Computed values

Task: estimate the a mean-field microkinetic model on optB88-vdW//rev-vdW-DF2 (worse than guessing on published processes) result for iridium thermal ALD on the Ir(211) surface by alternating Ir(acac)(CO)$_{2}$ and O$_{3}$ pulses (doses: 10 Pa for 2 s then 100 Pa for 10 s, with 5 s purges, acac: acetylacetonate) (remark: this model missed its lab check; every site acts as a step edge in the model; the precursor already loosens a ligand as it lands; the model has no sink for the precursor's carbon, so any that stays limits growth; no sign that the precursor is stable).
Answer: high-temperature end of the ALD window for a scan from 50 to 400 °C 275 °C

Q: What does a mean-field microkinetic model on r2SCAN+rVV10//rev-vdW-DF2 (worse than guessing on published processes) give for the Ru(TMM)(p-cymene)/N$_{2}$O thermal ALD process for Ru on Ru(0001) (doses: 10 Pa for 2 s then 100 Pa for 10 s, with 5 s purges, cymene: p-cymene, tmm: trimethylenemethane) (remark: this model missed its lab check; the model has no sink for the precursor's carbon, so any that stays limits growth; no sign that the precursor is stable)?
A: The high-temperature end of the ALD window for a scan from 50 to 400 °C is 400 °C.

Q: What does a mean-field microkinetic model on r2SCAN+rVV10//rev-vdW-DF2 (worse than guessing on published processes) give for thermal ABC-type ALD of IrAl (A = Ir(CH$_{2}$CHCH$_{2}$)(CO)$_{3}$, B = Al(CH$_{3}$)$_{3}$, C = H$_{2}$) on Al/Ir-terminated IrAl(110) (doses: 10 Pa for 2 s then 100 Pa for 10 s then 100 Pa for 10 s, with 5 s purges) (remark: this model missed its lab check; growth from the precursor alone may be false; the model has no sink for the precursor's carbon, so any that stays limits growth; no sign that the precursor is stable)?
A: The high-temperature end of the ALD window for a scan from 50 to 400 °C is 375 °C.

Q: What does a mean-field microkinetic model on rev-vdW-DF2 (worse than guessing on published processes) give for thermal ALD Mo on Mo(110), pulse sequence Mo(C$_{6}$H$_{6}$)$_{2}$ → O$_{2}$ → CH$_{3}$OH (doses: 10 Pa for 2 s then 100 Pa for 10 s then 100 Pa for 10 s, with 5 s purges) (remark: this model missed its lab check; the model has no sink for the precursor's carbon, so any that stays limits growth; no sign that the precursor is stable; saturation is unsure, as dense layers rebuild the surface; rests on which adsorbates are assumed to crowd each other; the precursor may go on decomposing, so the real window may end far lower; the film may be impure; near this end, growth that counts as self-limited may still rise with the dose)?
A: The high-temperature end of the ALD window for a scan from 50 to 400 °C is 375 °C.

Q: What does a mean-field microkinetic model on rev-vdW-DF2 (worse than guessing on published processes) give for thermal ALD of Rh on Rh(111) from Rh(EtCp)(cod), then H2O (doses: 10 Pa for 2 s then 100 Pa for 10 s, with 5 s purges, cod: 1,5-cyclooctadiene) (remark: this model missed its lab check; the model has no sink for the precursor's carbon, so any that stays limits growth; no sign that the precursor is stable; rests on which adsorbates are assumed to crowd each other; the precursor may go on decomposing, so the real window may end far lower; the film may be impure)?
A: The high-temperature end of the ALD window for a scan from 50 to 400 °C is 400 °C.

Task: estimate the a mean-field microkinetic model on r2SCAN+rVV10//rev-vdW-DF2 (worse than guessing on published processes) result for thermal atomic layer deposition of NiSi$_{2}$ from nickelocene and then SiH$_{4}$ on the silicon-terminated NiSi$_{2}$(111) surface (doses: 10 Pa for 2 s then 100 Pa for 10 s, with 5 s purges) (remark: this model missed its lab check; growth from the precursor alone may be false; the model has no sink for the precursor's carbon, so any that stays limits growth; no sign that the precursor is stable).
Answer: high-temperature end of the ALD window for a scan from 50 to 400 °C 400 °C

Q: What does a mean-field microkinetic model on optB88-vdW//rev-vdW-DF2 (worse than guessing on published processes) give for thermal ALD of PtSi on Si-terminated PtSi(011) (axes b < a < c) from PtF6, then SiH3N(CH3)2 (doses: 10 Pa for 2 s then 100 Pa for 10 s, with 5 s purges) (remark: this model missed its lab check; some by-products' volatility is assumed; saturation is unsure, as dense layers rebuild the surface; a dose's limit may be the assumed depth at some temperatures)?
A: The high-temperature end of the ALD window for a scan from 50 to 400 °C is 400 °C.

Q: What does a mean-field microkinetic model on r2SCAN+rVV10//rev-vdW-DF2 (worse than guessing on published processes) give for thermal ALD of CoSi2 on Si-terminated CoSi2(111) from Co(iPr-amd)2, then SiH4, then H2 (doses: 10 Pa for 2 s then 100 Pa for 10 s then 100 Pa for 10 s, with 5 s purges, iPr-amd: N,N'-diisopropylacetamidinate) (remark: this model missed its lab check; growth from the precursor alone may be false; the precursor already loosens a ligand as it lands; the model has no sink for the precursor's carbon, so any that stays limits growth; no sign that the precursor is stable; the precursor may be bound too weakly, as this method favours another spin; saturation is unsure, as dense layers rebuild the surface)?
A: The high-temperature end of the ALD window for a scan from 50 to 400 °C is 400 °C.

Q: What does a mean-field microkinetic model on r2SCAN+rVV10//rev-vdW-DF2 (worse than guessing on published processes) give for thermal ALD of RuSi on Ru/Si-terminated CsCl-type RuSi(110) from Ru(Me-amd)2(CO)2, then SiHCl3, then H2 (doses: 10 Pa for 2 s then 100 Pa for 10 s then 100 Pa for 10 s, with 5 s purges, Me-amd: N,N'-dimethylacetamidinate) (remark: this model missed its lab check; growth from the precursor alone may be false; the model has no sink for the precursor's carbon, so any that stays limits growth; no sign that the precursor is stable; some by-products' volatility is assumed; saturation is unsure, as dense layers rebuild the surface; a dose's limit may be the assumed depth at some temperatures)?
A: The high-temperature end of the ALD window for a scan from 50 to 400 °C is 400 °C.

Q: What does a mean-field microkinetic model on optB88-vdW//rev-vdW-DF2 (worse than guessing on published processes) give for thermal ALD of MoSi$_{2}$ on Si-terminated tetragonal MoSi$_{2}$(112) using Mo(C$_{6}$H$_{6}$)$_{2}$ and then Si$_{2}$H$_{6}$ (doses: 10 Pa for 2 s then 100 Pa for 10 s, with 5 s purges) (remark: this model missed its lab check; the model has no sink for the precursor's carbon, so any that stays limits growth; no sign that the precursor is stable; saturation is unsure, as dense layers rebuild the surface)?
A: The high-temperature end of the ALD window for a scan from 50 to 400 °C is 400 °C.

Q: What does a mean-field microkinetic model on r2SCAN+rVV10//rev-vdW-DF2 (worse than guessing on published processes) give for thermal ALD of Ni2Si on Ni-terminated δ-Ni2Si(100) (axes b < a < c) from NiCp(NO), then Si2Cl6, then H2 (doses: 10 Pa for 2 s then 100 Pa for 10 s then 100 Pa for 10 s, with 5 s purges) (remark: this model missed its lab check; the precursor already loosens a ligand as it lands; the model has no sink for the precursor's carbon, so any that stays limits growth; no sign that the precursor is stable; a dose's limit may be the assumed depth at some temperatures)?
A: The high-temperature end of the ALD window for a scan from 50 to 400 °C is 400 °C.

Task: estimate the a mean-field microkinetic model on rev-vdW-DF2 (worse than guessing on published processes) result for thermal ALD of RhSi on Si-terminated MnP-type RhSi(011) (axes b < a < c) from Rh(CH2CHCH2)(CO)2, then SiH3CH3 (doses: 10 Pa for 2 s then 100 Pa for 10 s, with 5 s purges) (remark: this model missed its lab check; growth from the precursor alone may be false; the model has no sink for the precursor's carbon, so any that stays limits growth; no sign that the precursor is stable; rests on which adsorbates are assumed to crowd each other; the precursor may go on decomposing, so the real window may end far lower; the film may be impure; a dose's limit may be the assumed depth at some temperatures).
Answer: high-temperature end of the ALD window for a scan from 50 to 400 °C 325 °C